Calculated properties

compound  system  functional  remark  energy of mixing from Hf3ZrS8 and Hf3ZrSe8 as such sheets [meV/atom]
Hf3ZrSe6S2  sheet  DFT (PBEsol)  doubtful: it includes the strain energy of another functional's geometry  -1.993